Computed values

When Ba2Th3Pd5P5 [P3m1] is calculated with DFT (r2SCAN), the theoretical density is 8.37 g/cm3, the E_coh is 5.24 eV atom⁻¹ and the total density of states (TDOS) at E_F is 0.426 per eV per atom.
When tetragonal LiCrSe₂ (lithium chromium selenide) [I4₁/amd] is calculated with r2SCAN+rVV10, the theoretical density is 4.95 g/cm3, the formation energy ΔE_cp relative to the most competing phases is 139 meV/atom, the E_coh is 3.67 eV atom⁻¹ and the total density of states (TDOS) at E_F is 0.12 per eV per atom.
We ran optB86b-vdW on orthorhombic iridium tetrafluoride (IrF₄) [Fdd2] and found that its theoretical density is 6.98 g/cm3, its formation energy ΔE_cp relative to the most competing phases is -5 meV/atom and its total density of states (TDOS) at E_F is 0.61 per eV per atom.
We ran rev-vdW-DF2 on orthorhombic oxygen difluoride (OF₂) [Pnma] and found that its theoretical density is 1.97 g/cm3 and its formation energy ΔE_cp relative to the most competing phases is 115 meV/atom.
We ran r2SCAN+rVV10 on trigonal RbAu₃S₂ (rubidium gold sulfide) [P-3m1] and found that its theoretical density is 7.76 g/cm3, its formation energy ΔE_cp relative to the most competing phases is -2 meV/atom and its E_coh is 3.54 eV atom⁻¹.
We ran DFT (r2SCAN) on orthorhombic cadmium germanium nitride (CdGeN₂) [Pca2₁] and found that its theoretical density is 6.76 g/cm3, its formation energy ΔE_cp relative to the most competing phases is 6 meV/atom and its E_coh is 3.73 eV atom⁻¹.
We ran r2SCAN+rVV10 on monoclinic iodine monochloride (ICl) [P2₁/c] and found that its theoretical density is 4.04 g/cm3, its formation energy ΔE_cp relative to the most competing phases is -5 meV/atom and its E_coh is 1.63 eV atom⁻¹. Measurements on it find a density of 3.85 g/cm³ (298 K).
We ran r2SCAN+D4 on trigonal Ge₂As₂Te₅ [P-3m1] and found that its theoretical density is 6.28 g/cm3 and its formation energy ΔE_cp relative to the most competing phases is 39 meV/atom. Experiment gives Ge2As2Te5 (P-3m1) a density of 6.3 g/cm³ (trigonal, X-ray density).
We ran DFT (r2SCAN) on rhombohedral Li₂TiWO₆ (lithium titanium tungsten oxide) [R3] and found that its theoretical density is 5.68 g/cm3, its formation energy ΔE_cp relative to the most competing phases is 11 meV/atom and its E_coh is 5.97 eV atom⁻¹.
When ullmannite-type IrSbS is calculated with r2SCAN+rVV10, the theoretical density is 10.37 g/cm3, the formation energy ΔE_cp relative to the most competing phases is -119 meV/atom and the E_coh is 5.09 eV atom⁻¹. Experiment gives it a density of 10.45 g/cm³ (pyrite type, 298 K, ordered, X-ray density).
We ran DFT (r2SCAN) on ScRuB2 [Pnma] and found that its theoretical density is 6.22 g/cm3, its formation energy ΔE_cp relative to the most competing phases is 22 meV/atom, its E_coh is 6.44 eV atom⁻¹ and its total density of states (TDOS) at E_F is 0.50 per eV per atom.
When trigonal Ba₂H₃I [P-3m1] is calculated with DFT (r2SCAN), the theoretical density is 4.71 g/cm3, the formation energy ΔE_cp relative to the most competing phases is -13 meV/atom and the E_coh is 3.11 eV atom⁻¹.